Calculated properties

At the HSE06+D3 level, C10H10F6IN2P [C2/m] (remark: doubtful) shows a hole effective mass m_h* harmonically averaged over directions of 1.787 m0.

At the DFT-r2SCAN level, CoPd2Zn [P4mm] (-0.75% biaxial strain in the (001) plane) shows a net magnetic moment μ of 0.49 μB/atom.

At the HLE16 level, NbLuSr2O6 [C2/m] (remark: doubtful) shows a hole effective mass m_h* harmonically averaged over directions of 2.883 m0.

At the DFT-PBEsol level, Ni4PdPtRu2 [Pmm2] shows a density of states within about 0.2 eV of the Fermi energy of 1.720 states/eV per atom.

At the DFT-PBEsol level, Ir5Mn [Cmmm] shows a heat of formation of -0.10 eV per atom.

At the DFT-r2SCAN level, Bi2TeO6 [Cmce] shows a hole effective mass m_h* harmonically averaged over directions of 2.634 m0 and a median optical transition energy of 7.382 eV.

At the DFT-r2SCAN level, V5S4 [I4/m] (uniaxially strained by -0.5% along [001]) shows a density of states within about 0.2 eV of the Fermi energy of 0.594 states/eV per atom, an elastic strain energy of 0.267 meV per atom and a uniaxial stress (tension positive) of -1.220 GPa.

According to DFT (LDA), Cu3Nb5 [P4/mmm] (in the unit cell of Zr5Cu3) has a density of states within about 0.2 eV of the Fermi energy of 1.426 states/eV per atom.